Calculated properties

formula, symmetry, case, theory, remark, ΔHf [eV atom⁻¹]
MoNbS₂Se₂, -, nanosheet, DFT (PBE), -, -0.86
ordered CaZr₀.₅Ti₀.₅O₃, No. 25, -, r2SCAN meta-GGA, doubtful: it includes the strain energy of another functional's geometry, -3.44